First-principles data

PtCu2Zn8 (Imm2); DFT-r2SCAN; electronic DOS at the Fermi energy: 0.25 per eV per atom
B4Ru4Y (No. 142); DFT-r2SCAN; occupation n_4d per Y atom: 1.9; centroid of the occupied Y 4d PDOS (EF = 0): -2.89 eV; occupation n_4d per Ru atom: 7.2; centroid of the occupied Ru 4d PDOS (EF = 0): -2.82 eV; occupation n_2p per B atom: 2.4; centroid of the occupied B 2p PDOS (EF = 0): -4.22 eV